Calculated properties

In2AsP(110)–NiSi2 interface
functional: r2SCAN
interface energy: 0.962 J/m²

CdSe(0001)–Hf3Si2 interface
functional: r2SCAN
interface energy: 0.356 J/m²

YSi on ZnSe(110)
functional: r2SCAN
interface energy: -1.30 J/m²

ZnS(110)–Pd interface
functional: r2SCAN
interface energy: 0.736 J/m²

Si(110)–V5Si3 interface
functional: r2SCAN
interface energy: 1.62 J/m²

AlGaSb2(110)–TiSi2 interface
functional: r2SCAN
interface energy: 1.31 J/m²

CdS(10-10)–Ru interface
functional: r2SCAN
interface energy: 1.34 J/m²

Yb on Ge(001)
functional: r2SCAN
interface energy: -2.02 J/m²

BeTe(110)–AuGa2 interface
functional: r2SCAN
interface energy: 1.06 J/m²

PdSi on ZnTe(110)
functional: r2SCAN
interface energy: 0.764 J/m²

BeTe(110)–α-FeSi2 interface
functional: r2SCAN
interface energy: 2.00 J/m²

BAs(001)–Au interface
functional: r2SCAN
interface energy: 0.655 J/m²

Si(111)–TiSi2 interface
functional: r2SCAN
interface energy: 1.34 J/m²

CdSe(10-10)–Bi interface
functional: r2SCAN
interface energy: 0.549 J/m²

ErSi on GaP(001)
functional: r2SCAN
interface energy: -0.157 J/m²

Ge(111)–In interface
functional: r2SCAN
interface energy: 0.305 J/m²

NiGe on InAlP2(001)
functional: r2SCAN
interface energy: 0.992 J/m²

ZrSi2 on InP(001)
functional: r2SCAN
interface energy: -0.108 J/m²

ZnS(001)–V interface
functional: r2SCAN
interface energy: -0.0444 J/m²

Cd2SeTe(110)–Rh interface
functional: r2SCAN
interface energy: 0.916 J/m²

Eu on InAs(110)
functional: r2SCAN
interface energy: -3.37 J/m²

InGaAs2(001)–Nb interface
functional: r2SCAN
interface energy: 0.122 J/m²

CdS(10-10)–Mo interface
functional: r2SCAN
interface energy: 0.858 J/m²

Ga2AsP(110)–Dy interface
functional: r2SCAN
interface energy: -2.95 J/m²